Computed values

crystal; symmetry; functional; remark; energy of mixing from Ta3N5 and V3N5 in the Cmcm structure [meV/atom]
Ta3V3N10; Amm2, No. 38; PBEsol; doubtful: the cell and its end members may not have kept one structure; 35.03